DFT results

1. (100) Hg₈Cd₃MnTe₁₂ surface (space group P1): r2SCAN+rVV10 surface formation energy 0.34 J/m2
2. (110) La₁₆TiPd₁₅Sb₃₂ surface (space group I4̄2m): r2SCAN+rVV10 surface formation energy 1.06 J/m2